Relaxed structures from a DFT study of a Ga vacancy near the interface of SiO2 on the polar faces of Al0.25Ga0.75N

They can include metastable forms and reference structures, such as a clean host or a free molecule. Learned potentials proposed many of the starting structures, and made any amorphous part.

A periodic cell (Al20Ga58H6N75O73Si33, charge +2, net moment 1 μB), relaxed in r2SCAN:
265
Lattice="11.4786 0 0 -0.4415 11.4701 0 0.8757 -0.6175 24.9292" pbc="T T T"
N 2.091 8.804 0.294
N 8.485 7.269 0.511
N 9.388 4.208 0.652
N 6.229 4.948 0.749
N 3.34 5.771 0.7
N 0.157 6.458 0.667
N 1.872 0.418 0.816
N 7.191 1.911 0.818
N 1.058 3.427 0.822
N 10.748 9.601 0.85
N 7.835 10.403 0.791
N 10.388 1.19 0.886
N 4.138 2.723 0.901
N 5.329 8.188 0.993
Ga 1.938 7.118 1.18
Ga 10.34 7.742 1.227
Al 1.096 10.027 1.234
Ga 11.165 4.736 1.311
Ga 8.035 5.46 1.255
Al 0.592 1.696 1.428
Ga 9.042 2.455 1.372
Ga 2.789 4.064 1.394
Al 5.011 6.217 1.441
Ga 7.306 8.593 1.387
Al 9.562 10.911 1.432
Ga 7.06 0.16 1.486
Ga 3.488 1.069 1.459
Ga 5.911 3.218 1.494
N 4.682 9.341 1.7
N 4.349 9.162 3.079
N 8.081 5.466 3.239
N 2.039 7.013 3.202
N 10.344 7.734 3.205
N 1.183 9.987 3.164
N 6.848 0.1 3.332
N 3.779 0.843 3.295
N 0.683 1.647 3.289
N 9.011 2.419 3.315
N 2.86 4 3.328
N 11.217 4.696 3.259
N 5.069 6.204 3.315
N 7.269 8.506 3.299
N 9.502 10.818 3.297
N 5.953 3.207 3.394
Al 2.439 8.737 3.811
Ga 1.959 0.307 3.907
Ga 10.373 1.148 3.936
Ga 1.075 3.445 3.94
Ga 9.447 4.226 3.925
Al 6.383 4.97 3.944
Al 3.305 5.753 3.914
Ga 0.231 6.488 3.86
Ga 8.614 7.217 3.922
Al 5.578 7.918 3.928
Ga 10.849 9.506 3.861
Ga 4.652 11.025 3.924
Ga 7.269 1.921 4.004
Ga 4.174 2.694 3.979
Ga 7.762 10.272 3.989
N 2.494 8.748 5.739
N 1.988 0.345 5.822
N 6.382 4.969 5.827
N 3.286 5.754 5.804
N 0.246 6.458 5.83
N 5.484 8.025 5.795
N 10.838 9.52 5.802
N 10.37 1.123 5.858
N 7.242 1.844 5.912
N 4.164 2.651 5.889
N 1.044 3.448 5.863
N 9.494 4.218 5.865
N 8.587 7.248 5.862
N 7.686 10.318 5.905
N 4.656 11.003 5.857
Al 1.986 6.99 6.411
Al 6.822 0.092 6.512
Ga 3.746 0.841 6.496
Ga 0.665 1.634 6.493
Ga 9.038 2.407 6.483
Ga 5.948 3.192 6.524
Ga 2.82 3.966 6.476
Al 11.237 4.706 6.46
Ga 8.137 5.465 6.543
Ga 5.06 6.237 6.529
Ga 10.371 7.748 6.478
Ga 7.247 8.505 6.541
Al 4.203 9.25 6.467
Ga 1.123 10.027 6.46
Ga 9.505 10.79 6.481
N 11.23 4.672 8.34
N 1.976 6.97 8.303
N 6.802 0.107 8.393
N 3.718 0.884 8.432
N 0.695 1.577 8.423
N 9.02 2.385 8.389
N 2.85 3.921 8.397
N 10.331 7.774 8.418
N 4.226 9.234 8.366
N 1.121 10.093 8.416
N 9.491 10.768 8.402
N 5.907 3.226 8.457
N 8.081 5.445 8.484
N 5.103 6.246 8.505
N 7.184 8.482 8.485
Ga 2.426 8.756 8.94
Ga 10.355 1.104 9.004
Al 4.154 2.677 8.961
Ga 9.465 4.168 9.042
Ga 3.309 5.692 9.048
Ga 0.173 6.465 8.965
Ga 7.708 10.285 9.037
Al 2.003 0.368 9.075
Ga 7.25 1.908 9.056
Ga 1.07 3.391 9.065
Ga 8.569 7.24 9.135
Ga 10.833 9.538 9.107
Ga 4.601 11.043 9.058
Al 6.362 4.952 9.158
Al 5.466 8.008 9.174
N 4.115 2.727 10.787
N 10.331 1.116 10.898
N 9.466 4.1 10.944
N 0.197 6.483 10.889
N 2.398 8.682 10.863
N 7.73 10.288 10.949
N 2.027 0.391 11.019
N 7.282 1.912 11
N 1.02 3.301 11.004
N 3.233 5.72 11.021
N 4.562 11.021 11.031
N 6.343 4.928 11.109
N 8.576 7.241 11.071
N 10.869 9.577 11.098
Al 1.914 6.954 11.233
N 5.376 8.073 11.157
Ga 6.824 0.107 11.554
Ga 3.84 1.009 11.56
Al 0.578 1.527 11.599
Al 9.051 2.367 11.584
Ga 5.841 3.079 11.598
Ga 11.228 4.667 11.551
Ga 1.219 10.053 11.626
Ga 9.47 10.828 11.578
Ga 2.78 3.89 11.667
Ga 8.188 5.401 11.679
Ga 7.25 8.534 11.717
Al 3.977 9.333 11.669
Ga 5 6.207 11.822
Ga 10.373 7.737 11.772
O 5.035 1.93 13.03
O 2.633 9.758 13.109
O 11.71 0.898 13.2
H 2.828 3.801 13.185
O 6.932 -0.076 13.324
O 9.327 2.108 13.27
O 11.373 5.117 13.295
H 10.579 7.85 13.286
O 8.674 5.202 13.396
O 7.505 8.897 13.492
O 4.96 5.993 13.641
O 9.069 11.01 13.782
Si 10.294 1.045 13.992
Si 7.474 10.39 14.087
Si 10.06 5.199 14.216
Si 5.149 2.232 14.648
O 3.207 7.649 14.55
Si 2.954 9.235 14.671
O 6.335 3.364 14.762
O 4.363 9.971 14.892
Si 4.086 6.327 14.957
O 3.675 2.683 15.135
O 10.049 6.522 15.188
O 10.116 3.97 15.258
O 2.953 5.197 15.267
O 10.61 1.421 15.527
O 5.538 0.971 15.563
O 6.854 10.446 15.602
O 1.108 3.212 15.719
Si 2.646 3.712 15.842
O 1.846 9.49 15.818
O 7.691 5.552 15.884
Si 5.294 10.873 15.861
Si 11.025 2.921 16.05
Si 7.058 4.04 16.061
O 4.969 6.587 16.334
Si 8.881 6.63 16.282
O 8.556 8.23 16.505
O 10.858 9.594 16.604
O 8.062 2.976 16.757
O 5.841 4.253 17.119
Si 0.898 9.342 17.14
Si 9.415 9.348 17.314
O 4.702 10.552 17.332
O 2.944 3.718 17.412
O 10.554 3.014 17.612
O 8.602 10.729 17.613
Si 5.503 5.745 17.652
O 9.387 6.15 17.749
O 0.985 7.891 17.904
Si 8.993 2.932 18.094
O 1.329 10.506 18.21
O 6.833 6.252 18.486
O 4.307 5.61 18.724
Si 3.059 4.573 18.755
O 9.801 8.867 18.823
Si 8.384 -0.003 18.909
O 8.788 1.548 18.904
Si 8.34 5.748 18.918
Si 4.809 10.993 18.883
O 6.811 -0.155 19.045
O 1.737 5.488 18.96
O 8.501 4.136 19.084
O 4.42 0.889 19.188
Si 1.28 7.009 19.259
Si 1.556 -0.39 19.72
O 4.348 9.714 19.806
O 1.986 1.154 19.945
O 3.315 3.418 19.855
O 2.504 7.76 20.005
Si 3.461 1.836 20.112
Si 9.855 9.806 20.144
O 11.04 10.893 20.129
O 8.791 6.485 20.288
O 11.47 6.832 20.26
O 8.481 10.676 20.263
Si 3.132 9.073 20.69
O 1.996 10.225 20.772
Si 10.088 7.1 21.041
O 9.97 8.704 21.301
O 5.929 0.003 21.644
O 4.106 1.84 21.614
O 3.549 8.678 22.219
Si 5.221 1.158 22.532
Ga 6.524 10.371 22.488
O 9.94 6.475 22.574
O 5.388 4.347 23.139
O 1.387 7.353 23.073
O 11.456 4.335 23.24
O 2.791 4.841 23.335
O 8.358 -0.459 23.379
O 6.348 1.98 23.362
O 10.228 1.96 23.372
O 8.73 4.134 23.371
O 1.688 0.979 23.494
Si 2.546 8.386 23.514
O 8.713 8.46 23.516
O 6.022 9.017 23.518
Ga 1.171 5.636 23.622
O 4.694 6.771 23.63
O 1.859 9.894 23.595
O 10.453 10.425 23.602
O 4.323 0.333 23.689
Ga 6.978 3.764 23.706
O 7.27 6.52 23.701
Si 8.89 6.873 23.728
Ga 11.396 0.685 23.817
Si 10.189 3.52 23.755
Si 4.249 5.203 23.821
Si 2.775 -0.096 23.962
Si 8.977 9.956 23.952
Si 6.023 7.543 24.072
H 8.035 1.242 24.721
H 1.967 2.792 24.725
H 5.135 2.086 24.812
H 11.608 9.066 24.755

A periodic cell (Al20Ga58H6N75O73Si33, charge +2, net moment 1 μB), relaxed in r2SCAN:
265
Lattice="11.4786 0 0 -0.4415 11.4701 0 0.8757 -0.6175 24.9292" pbc="T T T"
N 8.525 7.124 0.496
N 9.401 4.144 0.685
N 3.311 5.628 0.743
N 0.175 6.448 0.696
N 5.494 7.872 0.685
N 1.742 0.465 0.762
N 7.231 1.903 0.837
N 1.021 3.395 0.829
N 6.223 4.849 0.756
N 10.809 9.531 0.791
N 10.328 1.09 0.864
N 4.148 2.56 0.902
N 7.899 10.217 0.925
Ga 10.274 7.691 1.25
Ga 7.015 0.077 1.312
Ga 3.563 0.792 1.312
Ga 11.124 4.674 1.342
Ga 8.015 5.383 1.271
Ga 7.188 8.426 1.342
Al 1.014 10.162 1.303
Al 0.51 1.679 1.433
Ga 9.016 2.389 1.401
Ga 2.815 3.853 1.414
Al 5.044 6.194 1.391
Ga 5.899 3.134 1.497
Ga 1.868 6.609 1.476
Al 9.544 10.815 1.456
N 6.764 0.037 3.22
N 3.712 0.787 3.24
N 10.29 7.688 3.216
N 1.126 9.945 3.163
N 0.621 1.612 3.291
N 8.981 2.361 3.333
N 2.822 3.941 3.341
N 11.176 4.657 3.279
N 8.044 5.405 3.253
N 5.024 6.166 3.297
N 1.976 6.939 3.321
N 7.185 8.429 3.288
N 9.477 10.763 3.314
N 5.909 3.155 3.4
N 4.136 9.163 3.547
Ga 1.934 0.3 3.906
Ga 9.393 4.167 3.943
Al 6.333 4.924 3.939
Ga 0.124 6.432 3.944
Ga 8.53 7.174 3.924
Al 5.484 7.9 3.926
Al 2.356 8.707 3.927
Ga 10.784 9.458 3.892
Ga 7.677 10.216 3.915
Ga 4.589 10.999 3.932
Ga 10.329 1.091 3.956
Ga 7.215 1.837 3.963
Ga 4.133 2.604 3.953
Ga 1.037 3.397 3.958
Al 3.312 5.675 3.962
N 1.945 0.303 5.824
N 6.34 4.926 5.826
N 3.249 5.707 5.836
N 5.44 7.971 5.825
N 2.396 8.696 5.831
N 10.791 9.476 5.819
N 10.332 1.08 5.871
N 7.204 1.792 5.885
N 4.121 2.602 5.876
N 1.005 3.407 5.877
N 9.455 4.174 5.876
N 0.192 6.41 5.877
N 8.545 7.206 5.865
N 7.633 10.279 5.861
N 4.614 10.984 5.886
Al 6.783 0.052 6.505
Ga 3.708 0.804 6.507
Ga 0.624 1.591 6.502
Ga 8.99 2.361 6.478
Ga 5.91 3.142 6.506
Ga 2.79 3.912 6.486
Al 11.191 4.652 6.486
Ga 8.093 5.423 6.544
Al 1.94 6.933 6.458
Ga 10.314 7.712 6.502
Ga 7.2 8.472 6.528
Al 4.156 9.214 6.464
Ga 1.061 9.999 6.497
Ga 9.442 10.749 6.469
Ga 5.031 6.193 6.55
N 1.944 6.926 8.34
N 6.776 0.075 8.388
N 3.684 0.854 8.443
N 0.665 1.546 8.43
N 8.99 2.353 8.386
N 5.878 3.192 8.448
N 2.823 3.883 8.406
N 11.198 4.634 8.357
N 10.296 7.744 8.431
N 4.19 9.203 8.372
N 1.082 10.065 8.441
N 9.456 10.736 8.393
N 8.051 5.411 8.484
N 5.074 6.21 8.523
N 7.154 8.453 8.477
Ga 2.395 8.724 8.947
Ga 10.322 1.07 9.002
Ga 7.223 1.877 9.048
Al 4.131 2.644 8.966
Ga 9.431 4.133 9.05
Ga 0.135 6.432 8.976
Ga 7.679 10.254 9.03
Ga 4.576 11.011 9.05
Al 1.971 0.339 9.081
Ga 1.044 3.36 9.071
Ga 3.285 5.651 9.067
Ga 8.533 7.209 9.132
Ga 10.793 9.511 9.116
Al 6.337 4.917 9.161
Al 5.437 7.981 9.172
N 4.101 2.704 10.794
N 10.318 1.093 10.899
N 0.168 6.464 10.888
N 2.376 8.655 10.873
N 7.716 10.268 10.937
N 2.009 0.366 11.016
N 7.272 1.892 10.987
N 1.008 3.285 11.007
N 9.449 4.078 10.954
N 3.216 5.695 11.041
N 4.548 11.002 11.03
N 6.333 4.909 11.112
N 8.553 7.22 11.062
N 10.847 9.558 11.101
Al 1.887 6.926 11.234
N 5.36 8.059 11.152
Ga 6.812 0.09 11.536
Ga 3.82 0.981 11.531
Al 0.568 1.514 11.588
Al 9.037 2.343 11.583
Ga 5.838 3.063 11.6
Ga 11.213 4.649 11.555
Ga 1.2 10.028 11.619
Ga 9.453 10.81 11.585
Ga 2.765 3.865 11.683
Ga 8.177 5.386 11.689
Ga 7.236 8.516 11.704
Al 3.959 9.313 11.669
Ga 4.992 6.196 11.818
Ga 10.345 7.717 11.771
O 5.1 1.986 13.045
O 2.657 9.756 13.099
O 11.736 0.927 13.202
H 2.815 3.757 13.2
O 6.968 -0.091 13.302
O 9.331 2.112 13.272
O 11.42 5.147 13.281
H 10.558 7.844 13.282
O 8.724 5.269 13.397
O 7.562 8.888 13.465
O 4.999 6.049 13.639
O 9.114 11.017 13.748
Si 10.322 1.068 13.988
Si 7.53 10.383 14.049
Si 10.112 5.247 14.211
Si 5.24 2.312 14.649
O 3.295 7.729 14.626
Si 3.006 9.308 14.676
O 6.415 3.455 14.768
O 4.388 10.102 14.861
Si 4.156 6.384 14.974
O 3.769 2.744 15.162
O 10.172 3.998 15.226
O 10.126 6.561 15.198
O 3.013 5.257 15.263
O 5.683 1.058 15.547
O 10.653 1.458 15.519
O 6.934 10.454 15.562
O 1.181 3.245 15.676
Si 2.71 3.768 15.828
O 1.88 9.588 15.802
Si 5.397 10.95 15.8
O 7.777 5.607 15.911
Si 11.096 2.962 16.017
Si 7.144 4.095 16.08
O 5.067 6.62 16.334
Si 8.967 6.688 16.301
O 8.627 8.28 16.528
O 10.884 9.683 16.603
O 8.153 3.03 16.765
O 5.934 4.297 17.149
Si 0.93 9.454 17.12
Si 9.454 9.42 17.344
O 4.872 10.635 17.287
O 2.98 3.795 17.405
O 10.66 3.097 17.584
O 8.6 10.775 17.624
Si 5.602 5.797 17.663
O 9.487 6.217 17.766
O 1.054 8.01 17.9
Si 9.106 3.001 18.088
O 1.354 10.634 18.175
O 6.927 6.302 18.506
Si 3.124 4.665 18.733
O 4.383 5.687 18.714
Si 5.375 -0.323 18.805
O 9.886 8.96 18.849
Si 8.474 0.094 18.942
O 8.956 1.622 18.901
O 1.812 5.597 18.934
Si 8.44 5.807 18.933
O 6.888 0.082 19.103
O 4.452 0.991 19.05
O 8.607 4.197 19.084
Si 1.363 7.116 19.234
Si 1.615 -0.275 19.692
O 4.478 9.836 19.679
O 3.369 3.518 19.842
O 2.062 1.26 19.932
Si 3.551 1.93 20.037
O 2.618 7.857 19.968
Si 9.923 9.885 20.189
O 11.145 10.944 20.193
O 8.912 6.528 20.304
O 11.6 6.955 20.29
O 8.594 10.79 20.264
Si 3.266 9.217 20.512
O 2.125 10.335 20.689
Si 10.19 7.173 21.055
O 10.043 8.764 21.337
O 4.316 1.907 21.472
O 5.883 -0.179 21.972
O 3.702 8.872 22.084
Si 5.259 1.189 22.537
O 10.134 6.503 22.575
O 6.231 8.404 22.863
O 5.349 4.298 23.199
Ga 5.633 10.02 23.184
O 11.501 4.299 23.309
O 2.744 4.718 23.349
O 1.648 7.367 23.285
Si 2.641 8.579 23.254
O 1.406 0.952 23.416
O 6.389 2.008 23.366
O 10.1 1.982 23.356
O 8.806 4.223 23.415
O 7.373 6.168 23.403
O 1.782 9.96 23.444
O 9.756 10.594 23.412
O 4.085 0.567 23.626
O 8.675 8.264 23.62
Ga 7.013 3.825 23.713
Ga 1.203 5.605 23.655
O 4.583 6.698 23.697
Si 8.94 6.655 23.675
Ga 11.133 0.605 23.81
Si 10.206 3.509 23.796
Si 2.587 0.02 23.91
Si 4.183 5.121 23.855
Si 6.151 7.197 23.888
Si 8.606 9.765 24.113
O 7.114 10.504 24.274
H 8.043 1.299 24.743
H 1.909 2.785 24.732
H 11.621 8.968 24.698
H 5.165 2.018 24.819
N 3.429 9.066 24.91
N 4.395 9.852 24.907

A periodic cell (Al20Ga58H6N75O73Si33, charge +3), relaxed in r2SCAN:
265
Lattice="11.4786 0 0 -0.4415 11.4701 0 0.8757 -0.6175 24.9292" pbc="T T T"
N 8.53 7.121 0.501
N 9.407 4.142 0.697
N 0.182 6.446 0.708
N 5.53 7.843 0.666
N 1.748 0.462 0.772
N 7.236 1.899 0.846
N 1.026 3.392 0.84
N 6.229 4.844 0.765
N 3.315 5.628 0.752
N 10.817 9.529 0.802
N 10.332 1.088 0.874
N 4.152 2.557 0.911
N 7.906 10.216 0.931
Ga 7.018 0.073 1.321
Ga 3.57 0.786 1.321
Ga 8.021 5.378 1.278
Ga 10.284 7.689 1.258
Al 1.025 10.157 1.315
Al 0.515 1.675 1.44
Ga 9.021 2.385 1.409
Ga 2.819 3.85 1.423
Ga 11.131 4.672 1.352
Al 5.045 6.176 1.402
Ga 7.21 8.429 1.352
Ga 5.903 3.127 1.506
Ga 1.874 6.61 1.49
Al 9.552 10.813 1.464
N 6.768 0.034 3.231
N 10.293 7.686 3.227
N 1.129 9.942 3.177
N 3.718 0.783 3.251
N 0.625 1.608 3.302
N 8.984 2.358 3.344
N 11.181 4.655 3.292
N 8.049 5.403 3.263
N 5.026 6.165 3.305
N 1.978 6.935 3.337
N 7.188 8.426 3.295
N 9.482 10.76 3.325
N 5.914 3.153 3.411
N 2.827 3.937 3.352
N 4.139 9.157 3.514
Ga 1.941 0.294 3.908
Ga 9.398 4.164 3.945
Al 6.335 4.925 3.941
Ga 0.132 6.433 3.949
Ga 8.531 7.173 3.927
Al 5.461 7.923 3.916
Al 2.397 8.714 3.92
Ga 10.795 9.456 3.896
Ga 7.68 10.215 3.916
Ga 4.583 10.956 3.917
Ga 10.333 1.088 3.959
Ga 7.215 1.829 3.965
Ga 4.138 2.595 3.954
Ga 1.042 3.394 3.961
Al 3.316 5.673 3.967
N 1.948 0.3 5.834
N 6.344 4.921 5.834
N 3.252 5.705 5.848
N 5.451 7.963 5.835
N 10.792 9.474 5.83
N 10.335 1.076 5.881
N 7.209 1.79 5.894
N 4.125 2.6 5.884
N 1.008 3.404 5.887
N 9.459 4.17 5.886
N 0.194 6.407 5.891
N 8.55 7.203 5.875
N 2.394 8.691 5.851
N 7.639 10.275 5.87
N 4.619 10.986 5.897
Al 4.159 9.212 6.442
Al 6.785 0.048 6.501
Ga 3.715 0.799 6.502
Ga 0.629 1.586 6.5
Ga 8.993 2.357 6.475
Ga 5.913 3.136 6.5
Ga 2.796 3.908 6.48
Al 11.195 4.649 6.484
Ga 8.096 5.419 6.537
Ga 5.037 6.193 6.543
Al 1.942 6.932 6.458
Ga 10.319 7.71 6.5
Ga 7.203 8.469 6.521
Ga 1.066 9.993 6.496
Ga 9.445 10.745 6.468
N 6.782 0.072 8.394
N 3.687 0.853 8.449
N 0.665 1.545 8.437
N 8.993 2.351 8.393
N 2.826 3.883 8.411
N 11.201 4.636 8.367
N 1.944 6.925 8.356
N 10.297 7.746 8.443
N 4.195 9.201 8.369
N 9.459 10.734 8.403
N 5.881 3.188 8.452
N 8.054 5.41 8.489
N 5.078 6.209 8.527
N 7.157 8.452 8.485
N 1.081 10.065 8.451
Ga 2.403 8.732 8.943
Ga 10.326 1.069 9.003
Ga 7.225 1.873 9.043
Al 4.135 2.639 8.96
Ga 9.432 4.131 9.04
Ga 0.138 6.431 8.97
Ga 7.683 10.252 9.03
Ga 4.577 11.007 9.042
Al 1.974 0.34 9.08
Ga 1.05 3.354 9.059
Ga 3.292 5.65 9.057
Ga 8.533 7.206 9.12
Ga 10.799 9.514 9.117
Al 6.337 4.913 9.151
Al 5.437 7.981 9.166
N 4.092 2.71 10.798
N 10.315 1.094 10.904
N 0.161 6.479 10.9
N 2.379 8.664 10.874
N 7.717 10.269 10.943
N 2.007 0.373 11.021
N 7.271 1.893 10.987
N 1 3.289 11.007
N 9.454 4.078 10.956
N 3.216 5.698 11.041
N 4.548 11.004 11.029
N 6.331 4.906 11.11
N 8.545 7.224 11.064
N 10.849 9.568 11.127
Al 1.892 6.939 11.226
N 5.361 8.06 11.158
Ga 6.804 0.091 11.535
Ga 3.818 0.979 11.536
Ga 11.214 4.652 11.549
Al 0.566 1.512 11.594
Al 9.029 2.34 11.591
Ga 5.837 3.061 11.6
Ga 1.212 10.04 11.636
Ga 9.444 10.816 11.608
Ga 2.766 3.874 11.656
Ga 8.157 5.39 11.677
Ga 10.335 7.725 11.743
Ga 7.223 8.525 11.712
Al 3.958 9.32 11.674
Ga 4.99 6.203 11.82
O 5.096 1.975 13.033
O 2.645 9.779 13.096
O 11.734 0.93 13.208
H 2.76 3.78 13.191
O 6.97 -0.081 13.299
O 9.338 2.127 13.278
O 11.419 5.142 13.278
H 10.469 7.853 13.284
O 8.734 5.232 13.377
O 7.563 8.902 13.469
O 5 6.034 13.636
O 9.111 11.029 13.754
Si 10.323 1.078 13.998
Si 7.524 10.397 14.062
Si 10.119 5.24 14.214
Si 5.231 2.313 14.639
O 3.294 7.732 14.574
Si 3.001 9.311 14.669
O 6.41 3.449 14.75
O 4.39 10.097 14.845
Si 4.144 6.389 14.962
O 3.751 2.765 15.115
O 10.182 4.019 15.25
O 2.99 5.268 15.238
O 10.106 6.583 15.156
O 5.652 1.06 15.544
O 10.651 1.472 15.525
O 6.919 10.47 15.568
O 1.178 3.253 15.687
Si 2.707 3.78 15.824
O 1.883 9.576 15.799
Si 5.375 10.952 15.806
O 7.771 5.617 15.859
Si 11.1 2.966 16.041
Si 7.137 4.103 16.061
O 5.043 6.631 16.324
Si 8.944 6.704 16.28
O 8.624 8.296 16.501
O 10.889 9.678 16.59
O 8.153 3.048 16.747
O 5.928 4.315 17.123
Si 0.932 9.449 17.122
Si 9.458 9.429 17.334
O 4.837 10.632 17.282
O 3.011 3.807 17.389
O 10.65 3.103 17.597
O 8.611 10.788 17.606
Si 5.591 5.809 17.653
O 9.475 6.215 17.73
O 1.052 8.004 17.895
Si 9.088 3.008 18.087
O 1.356 10.633 18.17
O 6.928 6.321 18.469
Si 3.128 4.665 18.733
O 4.387 5.689 18.717
Si 5.363 -0.333 18.806
O 9.877 8.958 18.835
Si 8.468 0.092 18.928
O 8.929 1.627 18.888
O 1.811 5.592 18.918
Si 8.434 5.818 18.915
O 6.882 0.061 19.074
O 4.451 0.986 19.056
O 8.589 4.208 19.071
Si 1.361 7.109 19.231
Si 1.614 -0.28 19.691
O 4.473 9.826 19.678
O 3.365 3.511 19.832
O 2.061 1.254 19.933
Si 3.549 1.925 20.043
O 2.616 7.848 19.966
Si 9.917 9.884 20.18
O 8.59 10.791 20.248
O 11.14 10.94 20.179
O 8.91 6.54 20.279
O 11.594 6.949 20.28
Si 3.26 9.208 20.514
O 2.118 10.324 20.686
Si 10.186 7.173 21.046
O 10.037 8.764 21.327
O 4.313 1.912 21.477
O 5.88 -0.177 21.97
O 3.697 8.864 22.085
Si 5.256 1.19 22.541
O 10.124 6.498 22.561
O 6.232 8.409 22.851
O 5.358 4.303 23.209
Ga 5.637 10.026 23.185
O 11.502 4.306 23.32
O 1.647 7.365 23.295
Si 2.639 8.578 23.259
O 1.409 0.954 23.429
O 6.39 2.005 23.37
O 10.101 1.984 23.367
O 8.809 4.23 23.432
O 2.75 4.713 23.356
O 7.374 6.167 23.399
O 1.784 9.961 23.45
O 9.759 10.593 23.416
O 4.087 0.568 23.632
O 8.678 8.259 23.626
Ga 7.017 3.811 23.719
Ga 1.212 5.603 23.666
O 4.583 6.699 23.702
Si 8.944 6.651 23.675
Ga 11.135 0.605 23.817
Si 10.211 3.51 23.806
Si 2.59 0.019 23.918
Si 4.187 5.118 23.864
Si 6.15 7.194 23.861
Si 8.611 9.762 24.117
O 7.116 10.496 24.283
H 1.913 2.781 24.742
H 11.631 8.965 24.709
H 8.049 1.295 24.751
H 5.167 2.013 24.829
N 3.435 9.065 24.913
N 4.399 9.852 24.908
